According to r2SCAN+rVV10, AlBr₂Cl (Amm2) has a mean Bader basin volume (Al) of 4.6 Å³, a mean Bader basin volume (Br) of 35.6 Å³ and a mean Bader basin volume (Cl) of 31.1 Å³. At the r2SCAN meta-GGA level, ordered Hg₁.₇₅Cd₀.₂₅H₃ (P1̄) shows a mean Bader basin volume (Hg) of 33.3 Å³, a mean Bader basin volume (Cd) of 24.7 Å³ and a mean Bader basin volume (H) of 8.0 Å³. At the r2SCAN meta-GGA level, Pd₂Cu₆Ge (C2/m) shows a mean Bader basin volume (Pd) of 16.3 Å³, a mean Bader basin volume (Cu) of 11.7 Å³ and a mean Bader basin volume (Ge) of 14.0 Å³. At the r2SCAN meta-GGA level, CuAu (Imma) shows a mean Bader basin volume (Cu) of 11.1 Å³ and a mean Bader basin volume (Au) of 18.0 Å³. According to r2SCAN meta-GGA, Li₁₀N₃At (P6̄m2) has a mean Bader basin volume (Li) of 3.7 Å³, a mean Bader basin volume (N) of 33.2 Å³ and a mean Bader basin volume (At) of 53.2 Å³. At the r2SCAN+rVV10 level, C₁₃H₁₈N₂O (P2₁) shows a mean Bader basin volume (C) of 9.1 Å³, a mean Bader basin volume (H) of 6.2 Å³, a mean Bader basin volume (O) of 19.0 Å³ and a mean Bader basin volume (N) of 12.1 Å³. According to r2SCAN meta-GGA, BaTi₁₀S₁₆ (P1̄) has a mean Bader basin volume (Ba) of 28.4 Å³, a mean Bader basin volume (Ti) of 9.3 Å³ and a mean Bader basin volume (S) of 24.7 Å³. At the r2SCAN+rVV10 level, Th₆CCl₁₅ (Im3̄m) shows a mean Bader basin volume (Th) of 21.9 Å³, a mean Bader basin volume (C) of 18.0 Å³ and a mean Bader basin volume (Cl) of 32.1 Å³.